Relaxed structures from a DFT study of a Si vacancy near the interface of SiO2 on 4H-SiC(11-20)

They can include metastable forms and reference structures, such as a clean host or a free molecule. Learned potentials proposed many of the starting structures, and made any amorphous part.

A periodic cell (C80H4O57Si105, charge -1, net moment 3 μB), relaxed in r2SCAN:
246
Lattice="10.6618 0 0 0 10.0772 0 0.455 0.5969 26.1351" pbc="T T T"
C 8.103 2.12 0.527
Si 2.804 0.161 0.625
C 2.823 2.084 0.588
C 6.418 9.525 0.621
Si 8.119 0.217 0.72
Si 4.571 5.194 0.729
C 4.551 7.083 0.66
C 10.048 7.227 0.741
Si 6.343 7.629 0.67
Si 1.018 2.639 0.772
Si 6.329 2.73 0.78
C 0.932 4.535 0.783
C 6.337 4.602 0.828
Si 9.919 5.357 0.795
C 1.085 9.519 0.757
Si 1.174 7.674 0.891
Si 9.02 2.735 2.148
Si 0.125 0.176 2.23
Si 5.448 0.155 2.172
Si 3.696 2.674 2.195
C 3.685 4.558 2.246
C 7.268 7.113 2.227
Si 9.046 7.776 2.242
C 3.674 9.622 2.196
C 9.013 9.663 2.232
C 5.461 2.044 2.266
C 0.119 2.06 2.263
C 9.027 4.626 2.275
Si 1.91 5.167 2.298
Si 7.248 5.229 2.327
Si 3.717 7.717 2.256
C 1.981 7.037 2.372
C 2.794 2.064 3.744
C 8.133 2.093 3.726
C 6.356 9.621 3.731
Si 2.8 0.172 3.756
Si 8.127 0.2 3.769
Si 1.011 2.684 3.804
Si 6.351 2.688 3.8
C 1.017 4.566 3.824
C 6.35 4.579 3.834
Si 4.577 5.204 3.796
Si 9.909 5.216 3.822
C 4.61 7.104 3.777
C 9.913 7.119 3.787
Si 1.034 7.723 3.831
Si 6.378 7.736 3.777
C 1.026 9.613 3.765
Si 0.131 0.171 5.318
Si 5.463 0.174 5.3
C 0.129 2.061 5.329
C 5.465 2.068 5.329
Si 3.686 2.688 5.305
Si 9.017 2.699 5.308
C 3.688 4.578 5.326
C 9.021 4.585 5.343
C 7.25 7.11 5.317
Si 3.697 7.727 5.317
Si 9.022 7.737 5.329
C 3.688 9.617 5.294
C 9.011 9.628 5.304
Si 1.91 5.205 5.354
Si 7.246 5.212 5.372
C 1.919 7.101 5.35
Si 2.796 0.171 6.845
C 2.798 2.064 6.838
C 8.129 2.071 6.843
C 4.582 7.104 6.845
C 6.348 9.624 6.84
Si 8.127 0.179 6.854
Si 1.016 2.687 6.877
Si 6.357 2.697 6.881
C 1.019 4.574 6.879
C 6.358 4.584 6.915
Si 4.583 5.208 6.873
Si 9.903 5.212 6.898
C 9.909 7.108 6.856
Si 1.022 7.727 6.879
Si 6.357 7.733 6.857
C 1.019 9.616 6.851
C 5.475 2.09 8.423
C 10.786 2.062 8.409
Si 3.688 2.688 8.387
Si 9.008 2.7 8.411
C 3.694 4.573 8.393
C 9.017 4.581 8.417
Si 1.909 5.201 8.42
C 1.911 7.097 8.398
C 7.247 7.112 8.383
Si 3.682 7.727 8.379
Si 9.026 7.722 8.404
C 3.684 9.617 8.377
C 9.009 9.617 8.385
Si 10.783 10.246 8.399
Si 5.464 10.255 8.399
Si 7.265 5.226 8.47
C 2.791 2.047 9.899
C 8.121 2.067 9.939
C 1.053 4.554 9.95
Si 4.577 5.211 9.939
C 4.567 7.098 9.894
C 9.909 7.068 9.916
Si 1.007 7.707 9.934
Si 6.345 7.701 9.917
C 1.003 9.602 9.929
C 6.343 9.596 9.928
Si 2.779 10.236 9.92
Si 8.116 10.247 9.931
Si 1.015 2.678 9.958
Si 6.372 2.729 9.987
C 6.397 4.665 10.092
Si 9.903 5.122 10.053
Si 3.666 2.673 11.43
C 6.843 5.344 11.434
C 7.191 6.894 11.428
Si 3.685 7.712 11.426
C 8.973 9.557 11.448
C 10.795 2.048 11.507
C 5.439 2.06 11.479
Si 9.068 2.81 11.452
C 3.693 4.554 11.452
Si 1.932 5.194 11.474
C 1.92 7.09 11.455
Si 9.015 7.628 11.451
C 3.669 9.598 11.453
Si 5.436 10.246 11.451
Si 10.758 10.227 11.472
C 6.422 4.672 12.792
Si 9.968 5.154 12.828
C 2.74 2.022 12.907
C 4.621 7.037 12.899
Si 6.361 7.711 12.93
C 8.083 2.043 12.957
Si 1.022 2.715 13.049
Si 6.363 2.738 12.976
C 1.118 4.601 13.044
Si 4.593 5.168 12.971
C 9.947 7.081 12.99
Si 1.053 7.723 13.002
C 0.99 9.602 13.007
C 6.303 9.607 12.965
Si 2.755 10.225 12.985
Si 8.077 10.226 12.964
Si 3.578 2.59 14.417
Si 8.967 2.738 14.39
C 9.038 4.613 14.402
Si 7.315 5.318 14.351
Si 3.849 7.683 14.398
C 8.982 9.556 14.45
C 5.378 2.068 14.532
C 2.068 7.203 14.529
C 7.262 7.168 14.472
Si 9.024 7.698 14.492
C 3.723 9.527 14.481
Si 10.688 10.215 14.5
C 10.713 2.033 14.569
C 3.736 4.49 14.573
Si 1.993 5.317 14.581
Si 5.46 10.228 14.551
H 8.49 9.925 15.356
H 2.887 2.069 15.612
O 6.447 4.938 15.683
O 4.765 7.258 15.728
O 0.952 5.049 15.805
Si 10.001 5.315 15.844
O 9.696 6.927 15.828
O 3.059 9.472 15.811
O 6.203 9.468 15.818
O 8.434 2.348 15.922
O 5.438 2.659 15.89
Si 5.003 4.267 15.943
Si 6.302 7.819 15.941
Si 1.773 8.407 15.945
O 0.555 9.473 15.863
O 0.322 2.424 15.984
Si 9.656 2.819 16.901
O 9.575 4.438 17.163
O 1.658 7.609 17.341
O 4.445 4.646 17.405
O 6.943 7.474 17.407
O 9.636 2.096 18.32
Si 1.732 7.799 18.933
Si 7.176 8.105 18.891
Si 4.585 4.304 18.965
O 8.614 8.867 18.963
O 5.872 9.039 19.14
O 3.304 8.067 19.217
O 3.983 2.857 19.276
O 6.143 4.315 19.373
O 0.635 8.921 19.35
O 3.775 10.464 19.607
O 1.414 6.477 19.826
Si 4.423 9.034 19.846
Si 9.321 2.127 19.894
O 3.784 5.364 19.864
Si 9.838 9.216 19.988
O 7.215 7.067 20.129
Si 3.32 1.763 20.23
O 1.722 1.968 20.244
O 7.774 2.445 20.196
O 9.702 0.673 20.439
O 10.191 3.217 20.709
Si 6.888 3.697 20.67
Si 2.495 5.711 20.769
Si 1.011 2.978 21.289
O 7.757 4.867 21.348
O 1.796 4.388 21.364
O 9.729 8.422 21.385
O 4.603 8.659 21.41
Si 7.19 6.356 21.582
O 3.727 1.803 21.793
O 5.813 3.263 21.773
O 3.034 6.612 22.01
O 5.67 6.37 22.156
Si 4.42 7.377 22.379
Si 5.002 2.217 22.674
O 8.119 7.014 22.728
O 1.018 2.319 22.779
Si 8.994 8.367 22.815
O 5.901 0.93 22.989
O 7.994 9.591 23.13
Si 7.193 0.669 23.928
O 8.075 2.035 23.934
O 4.411 7.896 23.907
O 4.53 2.901 24.046
O 10.04 3.776 24.049
O 10.136 8.289 23.966
Si 0.861 3.142 24.162
O 2.227 4.032 24.34
O 7.592 4.568 24.444
Si 8.645 3.309 24.757
Si 3.637 3.672 25.132
Si 3.965 8.352 25.382
Si 10.302 8.983 25.412
O 6.476 10.473 25.384
O 4.321 5.099 25.537
Si 7.768 5.797 25.52
O 7.45 7.421 25.471
O 0.968 9.958 25.528
O 3.872 9.992 25.481
O 9.149 10.119 25.529
O 0.765 2.457 25.631
H 6.015 2.89 25.75
O 9.379 5.652 25.688
O 2.474 7.747 25.703
H 1.913 5.532 26.049

A periodic cell (C80H4O57Si105, charge -1, net moment 3 μB), relaxed in r2SCAN:
246
Lattice="10.6618 0 0 0 10.0772 0 0.455 0.5969 26.1351" pbc="T T T"
C 8.105 2.128 0.522
Si 2.806 0.17 0.623
C 2.824 2.092 0.59
C 6.421 9.534 0.616
Si 8.122 0.226 0.714
Si 4.573 5.202 0.723
C 4.553 7.092 0.657
C 10.051 7.236 0.736
Si 6.345 7.639 0.663
Si 1.02 2.648 0.772
Si 6.332 2.739 0.774
C 0.936 4.545 0.777
C 6.339 4.611 0.817
Si 9.923 5.367 0.784
C 1.086 9.528 0.754
Si 1.176 7.684 0.888
Si 9.023 2.745 2.14
Si 0.129 0.187 2.226
Si 5.45 0.166 2.166
Si 3.699 2.684 2.193
C 3.688 4.568 2.242
C 7.272 7.123 2.218
Si 9.049 7.786 2.233
C 3.677 9.632 2.195
C 9.017 9.674 2.226
C 0.122 2.071 2.263
C 5.464 2.054 2.261
C 9.031 4.636 2.265
Si 1.915 5.178 2.292
Si 7.252 5.239 2.312
Si 3.722 7.728 2.252
C 1.985 7.049 2.369
C 2.798 2.076 3.744
C 8.136 2.104 3.719
C 6.359 9.633 3.725
Si 2.804 0.183 3.754
Si 8.131 0.211 3.761
Si 1.016 2.696 3.8
Si 6.354 2.698 3.792
C 1.022 4.578 3.819
C 6.355 4.589 3.816
Si 4.583 5.215 3.791
Si 9.915 5.228 3.807
C 4.615 7.116 3.774
C 9.919 7.131 3.778
Si 1.04 7.735 3.826
Si 6.383 7.748 3.766
C 1.031 9.625 3.762
Si 0.138 0.184 5.314
Si 5.467 0.185 5.294
C 0.133 2.075 5.327
C 5.467 2.078 5.323
Si 3.689 2.7 5.305
Si 9.02 2.709 5.297
C 3.696 4.591 5.325
C 9.027 4.596 5.327
Si 1.922 5.218 5.347
Si 7.249 5.225 5.346
C 1.928 7.114 5.345
C 7.258 7.122 5.305
Si 3.704 7.74 5.315
Si 9.029 7.75 5.317
C 3.692 9.63 5.293
C 9.017 9.641 5.296
Si 2.805 0.185 6.848
Si 8.129 0.19 6.843
C 2.804 2.081 6.843
C 8.126 2.082 6.833
C 4.59 7.117 6.843
C 9.922 7.121 6.845
Si 6.363 7.748 6.843
C 1.026 9.631 6.85
C 6.351 9.638 6.835
Si 1.024 2.702 6.874
Si 6.351 2.705 6.875
C 1.042 4.59 6.877
C 6.36 4.591 6.876
Si 4.589 5.221 6.875
Si 9.924 5.224 6.861
Si 1.037 7.742 6.874
C 5.472 2.104 8.427
C 10.785 2.078 8.402
Si 3.688 2.704 8.404
Si 9.01 2.702 8.388
C 3.729 4.592 8.424
C 9.03 4.589 8.371
Si 1.934 5.221 8.428
Si 7.267 5.232 8.407
C 1.928 7.119 8.399
C 7.258 7.119 8.358
Si 3.703 7.739 8.387
Si 9.029 7.748 8.383
C 3.69 9.631 8.381
C 9.014 9.634 8.373
Si 5.468 10.268 8.402
Si 10.79 10.264 8.396
C 2.772 2.066 9.911
C 8.11 2.068 9.913
C 1.016 4.586 9.944
Si 9.905 5.228 9.905
C 4.593 7.111 9.904
C 9.933 7.115 9.899
Si 1.035 7.742 9.936
Si 6.373 7.712 9.906
C 1.004 9.636 9.934
C 6.35 9.605 9.925
Si 2.786 10.254 9.93
Si 8.114 10.252 9.92
Si 0.997 2.702 9.961
Si 6.362 2.737 10.004
Si 4.633 5.226 9.995
C 6.491 4.676 10.058
C 7.465 5.364 11.097
C 8.851 4.673 11.384
C 7.317 6.91 11.362
Si 3.701 7.703 11.445
Si 9.043 7.714 11.441
C 8.98 9.604 11.444
C 5.435 2.07 11.502
C 10.716 2.113 11.508
Si 3.664 2.684 11.45
Si 8.922 2.738 11.464
C 3.689 4.558 11.472
Si 1.928 5.21 11.488
C 1.92 7.105 11.457
C 3.67 9.6 11.456
Si 5.44 10.252 11.469
Si 10.747 10.27 11.477
C 2.702 2.028 12.915
Si 9.861 5.244 12.939
C 4.641 6.974 12.886
Si 6.384 7.619 12.925
C 8.02 2.052 12.976
C 1.018 4.618 13.022
C 9.929 7.117 12.994
Si 1.051 7.738 13.007
C 0.972 9.619 13.004
C 6.302 9.558 12.963
Si 2.747 10.224 12.988
Si 8.048 10.224 12.975
Si 0.979 2.726 13.062
Si 6.244 2.797 13.132
Si 4.673 5.042 13.059
Si 8.913 2.733 14.414
C 8.982 4.605 14.445
Si 7.151 5.195 14.436
Si 3.845 7.631 14.374
Si 3.514 2.556 14.467
C 7.237 7.1 14.495
C 2.051 7.184 14.52
Si 8.975 7.683 14.518
C 3.706 9.48 14.462
C 8.953 9.545 14.459
Si 10.662 10.209 14.508
C 5.295 1.984 14.621
C 10.666 2.028 14.58
C 3.661 4.453 14.632
Si 1.949 5.303 14.591
Si 5.438 10.173 14.572
H 8.458 9.927 15.36
H 2.778 2.026 15.631
O 4.724 7.219 15.731
O 0.901 5.046 15.813
O 9.671 6.924 15.845
O 3.05 9.448 15.795
O 6.179 9.406 15.832
O 8.387 2.338 15.943
O 5.383 2.636 15.949
O 6.38 4.971 15.893
Si 9.953 5.308 15.879
Si 1.767 8.388 15.938
O 0.545 9.453 15.856
O 10.939 2.416 15.997
Si 4.934 4.242 16.015
Si 6.269 7.756 15.951
Si 9.614 2.809 16.918
O 9.533 4.427 17.195
O 1.644 7.594 17.338
O 6.905 7.441 17.43
O 4.316 4.602 17.463
O 9.606 2.079 18.333
Si 1.722 7.775 18.931
Si 7.145 8.094 18.898
Si 4.546 4.269 19.008
O 8.595 8.839 18.964
O 5.849 9.046 19.144
O 3.301 8.014 19.213
O 4.022 2.793 19.33
O 0.623 8.901 19.35
O 6.115 4.323 19.379
O 3.688 10.412 19.636
O 1.393 6.461 19.835
Si 4.398 9.006 19.846
Si 9.286 2.103 19.906
O 3.745 5.299 19.939
Si 9.822 9.191 19.983
O 7.74 2.433 20.202
O 7.176 7.073 20.153
Si 3.296 1.728 20.264
O 1.707 1.993 20.259
O 9.674 0.647 20.441
O 10.151 3.189 20.732
Si 6.86 3.693 20.669
Si 2.451 5.699 20.807
Si 0.973 2.975 21.311
O 1.717 4.404 21.42
O 7.732 4.859 21.354
O 9.718 8.397 21.383
O 4.593 8.632 21.409
Si 7.164 6.347 21.596
O 3.706 1.76 21.827
O 5.781 3.257 21.77
O 3.001 6.612 22.037
O 5.648 6.348 22.182
Si 4.401 7.361 22.388
Si 4.991 2.204 22.68
O 8.1 7.007 22.74
O 1 2.297 22.794
Si 8.986 8.355 22.813
O 5.907 0.927 22.987
O 7.998 9.588 23.13
Si 7.199 0.67 23.923
O 8.081 2.037 23.929
O 4.408 7.901 23.91
O 10.132 8.286 23.964
O 4.533 2.891 24.056
O 10.044 3.786 24.054
Si 0.859 3.138 24.167
O 2.228 4.024 24.34
O 7.594 4.572 24.438
Si 8.646 3.314 24.75
Si 3.639 3.673 25.131
Si 3.965 8.361 25.381
Si 10.305 8.989 25.404
O 6.48 10.481 25.38
O 4.321 5.103 25.534
Si 7.77 5.806 25.508
O 7.45 7.43 25.465
O 0.971 9.966 25.524
O 3.874 10.001 25.482
O 9.152 10.126 25.524
O 0.762 2.462 25.64
H 6.018 2.897 25.745
O 9.38 5.665 25.68
O 2.476 7.755 25.703
H 1.919 5.539 26.043

A periodic cell (C80H4O57Si105, charge -2, net moment 2 μB), relaxed in r2SCAN:
246
Lattice="10.6618 0 0 0 10.0772 0 0.455 0.5969 26.1351" pbc="T T T"
C 8.088 2.125 0.528
Si 2.784 0.163 0.632
C 2.81 2.09 0.59
C 6.391 9.538 0.611
Si 8.098 0.218 0.724
Si 4.554 5.201 0.741
C 4.524 7.083 0.661
Si 6.311 7.646 0.686
C 1.063 9.525 0.748
Si 1.009 2.648 0.786
Si 6.311 2.732 0.79
C 0.914 4.543 0.79
C 6.319 4.605 0.839
Si 9.901 5.365 0.808
C 10.024 7.235 0.75
Si 1.153 7.681 0.899
Si 5.424 0.139 2.165
Si 0.114 0.183 2.228
Si 3.68 2.679 2.201
Si 9.006 2.741 2.153
C 7.244 7.12 2.235
C 3.65 9.627 2.195
C 8.993 9.673 2.235
C 5.445 2.043 2.271
C 0.105 2.066 2.268
C 3.664 4.563 2.254
C 9.008 4.631 2.284
Si 1.89 5.178 2.308
Si 7.23 5.24 2.337
Si 3.71 7.734 2.263
Si 9.016 7.785 2.255
C 1.957 7.047 2.382
Si 2.775 0.179 3.745
C 8.117 2.103 3.729
C 6.334 9.637 3.737
Si 8.1 0.208 3.781
C 2.777 2.072 3.75
Si 0.996 2.691 3.807
Si 6.333 2.695 3.801
C 0.994 4.574 3.833
C 6.33 4.589 3.843
Si 4.555 5.217 3.805
Si 9.886 5.228 3.828
C 4.579 7.111 3.789
C 9.88 7.127 3.801
Si 1.003 7.735 3.844
Si 6.344 7.756 3.777
C 1.001 9.621 3.767
Si 0.107 0.169 5.318
Si 5.45 0.185 5.297
C 0.108 2.068 5.333
C 5.447 2.08 5.331
Si 3.667 2.697 5.307
Si 8.996 2.707 5.308
C 3.668 4.585 5.337
C 7.213 7.125 5.342
Si 3.666 7.74 5.319
Si 8.988 7.751 5.344
C 3.664 9.63 5.295
C 8.989 9.638 5.312
C 8.995 4.595 5.353
Si 1.893 5.219 5.358
Si 7.217 5.232 5.381
C 1.886 7.111 5.362
Si 2.773 0.18 6.845
C 2.773 2.076 6.84
C 8.104 2.081 6.85
C 4.543 7.114 6.848
C 6.325 9.629 6.841
Si 8.1 0.184 6.851
Si 0.997 2.698 6.874
Si 6.329 2.712 6.875
C 1.003 4.587 6.889
C 6.333 4.601 6.931
Si 4.554 5.224 6.882
Si 9.885 5.228 6.887
C 9.861 7.121 6.89
Si 0.976 7.744 6.879
Si 6.319 7.743 6.902
C 0.995 9.63 6.858
Si 5.435 0.193 8.372
C 5.434 2.094 8.398
C 10.768 2.076 8.414
Si 3.66 2.702 8.383
Si 8.993 2.702 8.398
C 3.68 4.586 8.422
C 8.999 4.591 8.408
Si 1.879 5.226 8.434
C 1.846 7.117 8.411
Si 3.635 7.736 8.37
Si 8.968 7.744 8.448
C 3.66 9.626 8.374
C 8.993 9.63 8.392
Si 10.77 10.258 8.401
Si 7.236 5.237 8.489
C 7.199 7.125 8.467
C 2.766 2.063 9.904
C 8.108 2.067 9.931
C 4.504 7.095 9.856
C 0.998 9.626 9.937
C 6.32 9.682 9.887
Si 2.777 10.242 9.913
Si 8.109 10.252 9.928
Si 0.992 2.704 9.958
Si 6.337 2.685 9.956
C 0.964 4.591 9.97
Si 4.604 5.219 9.963
Si 9.82 5.229 9.965
C 9.822 7.12 10.009
Si 0.969 7.734 9.967
Si 6.243 7.787 10.026
C 6.445 4.591 10.114
Si 3.661 2.678 11.427
C 3.678 4.552 11.447
Si 3.705 7.701 11.41
C 3.684 9.597 11.441
Si 5.45 10.258 11.435
C 5.431 2.065 11.483
C 10.767 2.097 11.519
Si 8.98 2.684 11.471
C 8.822 4.587 11.463
C 7.245 4.768 11.461
Si 1.916 5.214 11.473
C 1.924 7.103 11.459
C 9.028 9.667 11.457
Si 10.786 10.268 11.474
Si 8.986 7.774 11.644
Si 6.631 7.721 12.559
C 6.489 4.558 12.814
C 4.759 7.013 12.803
C 2.736 2.02 12.904
Si 4.667 5.16 12.915
C 6.364 9.617 12.913
C 8.098 2.038 13.01
Si 6.35 2.669 13.016
C 1.065 4.609 13.027
Si 9.917 5.234 12.955
Si 1.115 7.736 13.017
C 1.02 9.615 13.006
Si 2.788 10.217 12.974
Si 8.112 10.225 12.983
Si 1.024 2.719 13.059
C 10.039 7.103 13.069
Si 3.97 7.645 14.308
Si 3.591 2.573 14.408
Si 8.991 2.723 14.442
Si 7.336 5.303 14.361
C 7.312 7.135 14.393
C 3.777 9.491 14.436
C 5.375 2.008 14.542
C 3.774 4.474 14.528
C 9.067 4.595 14.474
C 2.173 7.189 14.498
Si 9.05 7.685 14.537
C 9.018 9.548 14.477
Si 5.508 10.173 14.506
Si 10.729 10.199 14.51
C 10.735 2.021 14.591
Si 2.025 5.32 14.555
H 8.525 9.932 15.377
H 2.885 2.089 15.61
O 6.46 4.928 15.692
O 4.821 7.225 15.678
O 0.996 5.061 15.798
O 0.636 9.437 15.844
O 6.253 9.431 15.777
O 3.144 9.456 15.778
O 5.453 2.639 15.882
Si 5.015 4.25 15.922
Si 10.044 5.314 15.899
O 9.714 6.918 15.893
Si 6.362 7.778 15.859
Si 1.875 8.386 15.915
O 8.466 2.344 15.973
O 0.359 2.416 16.006
Si 9.704 2.808 16.936
O 9.649 4.426 17.218
O 1.724 7.598 17.32
O 4.439 4.622 17.382
O 6.974 7.458 17.36
O 9.678 2.073 18.346
Si 7.174 8.08 18.849
Si 4.582 4.298 18.944
Si 1.736 7.793 18.912
O 8.605 8.855 18.957
O 5.866 9.008 19.105
O 3.29 8.087 19.243
O 3.946 2.871 19.276
O 6.142 4.286 19.348
O 0.617 8.899 19.315
O 3.82 10.48 19.607
O 3.8 5.38 19.837
O 1.417 6.461 19.795
Si 4.436 9.034 19.845
Si 9.33 2.109 19.914
Si 9.831 9.195 19.981
O 7.202 7.044 20.094
Si 3.321 1.761 20.237
O 7.782 2.442 20.193
O 1.718 1.936 20.26
O 9.696 0.649 20.45
O 10.197 3.202 20.728
Si 6.885 3.692 20.658
Si 2.504 5.708 20.743
Si 1.022 2.968 21.299
O 1.816 4.376 21.331
O 7.748 4.869 21.33
O 9.74 8.4 21.378
O 4.621 8.663 21.409
Si 7.175 6.357 21.56
O 3.726 1.808 21.798
O 5.801 3.271 21.755
O 3.028 6.619 21.982
O 5.657 6.367 22.139
Si 4.413 7.379 22.378
Si 5.003 2.228 22.678
O 8.095 7.029 22.703
O 1.024 2.328 22.792
Si 8.988 8.37 22.807
O 5.916 0.948 22.969
O 8.004 9.612 23.098
Si 7.205 0.683 23.919
O 8.083 2.053 23.921
O 4.382 7.89 23.904
O 4.526 2.916 24.042
O 10.111 8.281 23.97
O 10.036 3.789 24.052
Si 0.855 3.155 24.176
O 2.224 4.04 24.34
O 7.583 4.58 24.448
Si 8.638 3.323 24.767
Si 3.632 3.676 25.142
Si 3.942 8.351 25.389
Si 10.277 8.983 25.418
O 6.474 10.488 25.359
O 4.312 5.105 25.541
Si 7.748 5.805 25.536
O 7.426 7.424 25.479
O 0.944 9.954 25.513
O 3.851 9.991 25.478
O 9.123 10.122 25.523
O 0.755 2.468 25.639
O 9.361 5.654 25.7
O 2.45 7.746 25.707
H 6.001 2.902 25.752
H 1.897 5.542 26.059

A periodic cell (C80H4O57Si105, charge +2), relaxed in HSE06:
246
Lattice="10.6618 0 0 0 10.0772 0 0.455 0.5969 26.1351" pbc="T T T"
Si 2.797 0.153 0.63
C 2.827 2.075 0.602
C 8.102 2.114 0.551
C 6.414 9.519 0.625
Si 8.115 0.211 0.73
Si 4.572 5.189 0.744
C 4.548 7.076 0.674
Si 6.34 7.62 0.682
Si 1.025 2.635 0.777
Si 6.331 2.725 0.79
C 0.935 4.531 0.805
Si 9.923 5.352 0.808
C 10.047 7.22 0.76
C 1.076 9.512 0.763
C 6.336 4.595 0.857
Si 1.173 7.669 0.902
Si 9.02 2.728 2.146
Si 5.446 0.148 2.169
Si 0.123 0.171 2.229
Si 3.697 2.667 2.194
Si 9.044 7.772 2.245
C 3.671 9.616 2.211
C 9.011 9.658 2.249
C 5.46 2.036 2.283
C 0.118 2.055 2.276
C 3.684 4.551 2.268
C 9.026 4.619 2.296
Si 1.912 5.162 2.304
Si 7.251 5.224 2.338
C 7.268 7.108 2.253
Si 3.716 7.713 2.256
C 1.982 7.032 2.393
C 8.13 2.088 3.738
C 6.353 9.617 3.745
Si 2.796 0.168 3.75
Si 8.123 0.196 3.764
C 2.791 2.06 3.757
Si 1.01 2.68 3.798
Si 6.35 2.683 3.795
C 1.016 4.562 3.842
Si 4.577 5.2 3.798
Si 9.91 5.214 3.818
C 4.609 7.099 3.795
C 9.912 7.115 3.805
Si 1.032 7.721 3.83
Si 6.374 7.733 3.781
C 1.024 9.61 3.778
C 6.348 4.574 3.857
Si 0.129 0.17 5.306
Si 5.457 0.17 5.285
C 0.123 2.059 5.338
C 5.459 2.063 5.339
Si 3.681 2.685 5.296
Si 9.014 2.693 5.291
C 3.689 4.575 5.346
Si 1.915 5.204 5.348
Si 3.693 7.727 5.309
Si 9.022 7.737 5.324
C 3.684 9.615 5.306
C 9.009 9.625 5.314
C 9.017 4.58 5.353
Si 7.243 5.21 5.37
C 1.919 7.099 5.367
C 7.25 7.105 5.35
Si 2.79 0.171 6.831
Si 8.12 0.175 6.833
C 2.791 2.066 6.847
C 8.116 2.066 6.846
Si 1.013 2.687 6.86
Si 6.345 2.693 6.861
C 1.029 4.576 6.893
C 6.348 4.582 6.939
Si 4.572 5.208 6.874
Si 9.916 5.211 6.86
C 4.576 7.102 6.862
C 9.91 7.106 6.875
Si 1.025 7.731 6.87
Si 6.341 7.733 6.856
C 1.015 9.617 6.859
C 6.343 9.619 6.851
C 5.449 2.084 8.413
C 10.775 2.065 8.408
Si 3.663 2.692 8.379
Si 9.008 2.684 8.368
C 3.705 4.581 8.436
C 9.017 4.572 8.388
Si 1.899 5.21 8.425
C 1.904 7.105 8.424
C 7.251 7.098 8.445
Si 3.683 7.73 8.371
Si 9.02 7.739 8.383
C 3.676 9.617 8.387
C 9.005 9.619 8.384
Si 5.442 10.259 8.364
Si 10.783 10.252 8.38
Si 7.27 5.199 8.456
C 2.761 2.062 9.904
C 8.107 2.057 9.919
Si 0.985 2.696 9.942
Si 9.83 5.202 9.922
C 4.606 7.091 9.919
C 9.858 7.101 9.949
Si 1.012 7.737 9.942
Si 6.315 7.799 9.871
C 0.991 9.625 9.934
C 6.337 9.643 9.926
Si 2.771 10.247 9.91
Si 8.12 10.252 9.899
Si 6.34 2.643 9.953
C 0.963 4.584 9.965
Si 4.607 5.194 9.976
C 6.478 4.604 10.142
Si 3.635 2.678 11.425
C 3.665 4.56 11.45
C 8.765 4.609 11.436
C 7.241 4.721 11.438
Si 3.691 7.722 11.418
C 3.665 9.606 11.448
Si 5.416 10.263 11.448
C 5.42 2.068 11.48
C 10.74 2.103 11.51
Si 8.96 2.651 11.458
Si 1.897 5.212 11.465
C 1.923 7.104 11.452
Si 9.069 7.802 11.476
C 8.985 9.647 11.453
Si 10.776 10.271 11.468
C 6.502 4.605 12.746
C 4.706 7.035 12.838
C 2.709 2.035 12.897
Si 4.631 5.153 12.921
Si 9.882 5.223 12.943
Si 6.415 7.795 12.889
C 8.076 2.047 12.999
Si 6.331 2.659 13.01
C 1.03 4.624 13.009
C 9.927 7.11 12.976
Si 1.077 7.75 12.993
C 0.984 9.624 12.993
C 6.307 9.655 12.959
Si 2.752 10.235 12.982
Si 8.083 10.239 12.998
Si 0.993 2.728 13.059
Si 3.555 2.605 14.407
Si 7.335 5.303 14.351
C 7.284 7.16 14.406
Si 3.89 7.682 14.36
Si 8.977 2.728 14.451
C 3.747 4.502 14.516
C 9.046 4.605 14.457
Si 1.989 5.334 14.55
C 2.098 7.208 14.49
Si 9.033 7.71 14.519
C 3.719 9.526 14.465
C 8.99 9.562 14.464
Si 10.703 10.221 14.51
C 10.719 2.04 14.59
C 5.349 2.066 14.552
Si 5.444 10.227 14.561
H 8.504 9.931 15.376
H 2.862 2.116 15.613
O 6.409 4.95 15.624
O 4.785 7.253 15.681
O 0.972 5.062 15.78
O 9.707 6.922 15.818
O 0.585 9.45 15.83
O 3.086 9.458 15.774
O 6.219 9.46 15.781
O 5.427 2.672 15.857
Si 4.977 4.277 15.948
Si 10.029 5.316 15.898
Si 6.309 7.817 15.935
O 0.33 2.446 15.966
O 8.453 2.351 15.962
Si 1.808 8.397 15.957
Si 9.689 2.814 16.948
O 9.609 4.437 17.189
O 1.673 7.596 17.328
O 4.427 4.646 17.39
O 6.976 7.468 17.362
O 9.703 2.084 18.337
Si 1.706 7.801 18.943
Si 7.162 8.086 18.89
Si 4.555 4.308 18.974
O 8.587 8.857 18.954
O 5.832 8.982 19.081
O 3.26 8.112 19.213
O 3.922 2.876 19.254
O 0.581 8.903 19.303
O 6.112 4.303 19.358
O 3.827 10.493 19.596
O 3.76 5.394 19.83
O 1.395 6.473 19.816
Si 4.41 9.039 19.845
Si 9.329 2.122 19.915
Si 9.807 9.203 19.99
O 7.783 2.475 20.127
O 7.198 7.043 20.107
Si 3.319 1.766 20.238
O 1.719 1.941 20.269
O 9.668 0.657 20.435
O 10.198 3.2 20.731
Si 6.884 3.698 20.65
Si 2.48 5.714 20.764
Si 1.022 2.969 21.306
O 1.802 4.381 21.346
O 7.74 4.871 21.329
O 9.719 8.422 21.389
O 4.597 8.658 21.399
Si 7.175 6.356 21.577
O 3.738 1.817 21.792
O 5.836 3.235 21.759
O 3.023 6.618 21.995
O 5.658 6.379 22.147
Si 4.407 7.379 22.374
Si 5.011 2.218 22.679
O 8.102 7.021 22.716
O 1.031 2.33 22.8
Si 8.986 8.365 22.822
O 5.896 0.931 23.021
O 7.994 9.588 23.156
Si 7.19 0.664 23.948
O 4.389 7.89 23.907
O 8.075 2.023 23.973
O 4.536 2.919 24.044
O 10.125 8.28 23.978
O 10.04 3.768 24.079
Si 0.861 3.142 24.181
O 2.221 4.033 24.379
O 7.59 4.555 24.481
Si 8.647 3.301 24.775
Si 3.642 3.67 25.136
Si 3.957 8.343 25.382
Si 10.3 8.974 25.417
O 6.482 10.465 25.412
Si 7.771 5.785 25.544
O 7.453 7.404 25.504
O 3.87 9.979 25.503
O 4.322 5.089 25.568
O 0.967 9.944 25.558
O 9.151 10.106 25.556
O 0.767 2.451 25.651
O 9.378 5.635 25.718
O 2.474 7.735 25.729
H 6.006 2.883 25.767
H 1.913 5.528 26.069
